tantalum chromium boride Ta2CrB2 (space group P4/mbm, no. 127) by r2SCAN → λep 0.20, share of the total EPC constant due to the three lowest-frequency phonon branches 14 %, SC transition temperature (Tc) 0.00 K, anisotropic superconducting transition temperature 0.00 K, γ (with electron-phonon mass enhancement) 4.2 mJ/(K² mol of formula units), spin-summed density of states at the Fermi energy 0.30 per eV per atom
L12 InNi3 by PBEsol → EPC constant λ for minority-spin electrons 0.32, transport e-ph coupling strength of minority-spin electrons 0.36